Li<sub>2</sub>SeO<sub>4</sub>·H<sub>2</sub>O in P2<sub>1</sub>, monoclinic / r2SCAN + SOC / spin-orbit-induced spin splitting in the valence band 0.00 meV / SOC-induced conduction-band spin splitting 0.00 meV